Calculated properties

A surface Ni atom (bonded to 5 Si, and to Se of the adsorbate; level with the adsorbate-free surface's top heavy atom) beside reacted H2Se (split into Se (on Ni and Si) and 2 × H (on Si)) on bare (010) surface of NiSi (space group Pnma, b < a and b < c) (coverage 0.89 per nm²) was studied in PBEsol ΔSCF on r²SCAN+rVV10 geometries (remark: its lab check passed, but had no case like this; the thin slab distorts; the surface is metastable, as it has a lower form; other products may be lower), where its Ni 2p3/2 CLS relative to the substrate component equals -0.65 eV.